With HSE06 on r2SCAN geometries, we obtain for an O atom (bonded to 2 In and 2 Ga at 1.90 to 2.26 Å) in am-InGaZnO4 (quenched structure 8, no defects) (remark: such values missed their lab check; a learned potential made the glass) an electric quadrupole coupling constant C_Q of the O-17 nucleus of 2.54 MHz.

Calculations on an O atom (bonded to 2 In and 2 Zn at 2.05 to 2.37 Å) in amorphous oxide with a metal composition of In:Ga:Zn = 4:2:3 (quenched structure 1, no defects) with r2SCAN with semicore states (remark: such values missed their lab check; a learned potential made the glass) yield an electric quadrupole coupling constant C_Q of the O-17 nucleus of 1.98 MHz.

With LAK on r2SCAN geometries, we obtain for an O atom (bonded to 3 In and 1 Zn; 3.13 Å from the defect) (the lower in coupling of 2 such) at an O vacancy (charge 0; the missing O was bonded to 2 In and 3 Zn; nearest metals Zn at 1.7 Å, In at 2.0 Å, Zn at 2.2 Å, Zn at 2.6 Å and In at 2.6 Å) in non-crystalline In-Zn oxide of metal composition In:Zn = 1:1 (remark: such values missed their lab check; a learned potential made the glass) an electric quadrupole coupling constant C_Q of the O-17 nucleus of -1.81 MHz.